Formula, Space group, Theory, r2SCAN E_g w/ SOC [eV]
potassium tellurite, "P-3, no. 147", r2SCAN + spin-orbit coupling, 3.91
C22H26CdN4O6, "C2, no. 5", r2SCAN + spin-orbit coupling, 4.13
SnCd2GeAs4, "I-4, no. 82", r2SCAN + spin-orbit coupling, 0.00
C4H6HgN8, "I4_1/a, no. 88", r2SCAN + spin-orbit coupling, 4.13
Sr3Li2Si2, "Pbcm, no. 57", r2SCAN + spin-orbit coupling, 0.59
YSeS, "Immm, no. 71", r2SCAN + spin-orbit coupling, 0.68
SnRbBr2F, "P2_1/m, no. 11", r2SCAN + spin-orbit coupling, 3.10
C4H12ClP, "P6_3mc, no. 186", r2SCAN + spin-orbit coupling, 5.42